Simulation summary

When the (010) monoclinic ordered AlP0.2As0.6Sb0.2 surface [Cm, monoclinic] (6.1-Å-thick slab) is calculated with PBEsol, the electron affinity is 5.16 eV.
We ran PET-OMAD-S (machine-learned potential) on TiSn3S4Se4 [C2/m] and found that its elastic Debye temperature is 245.1 K.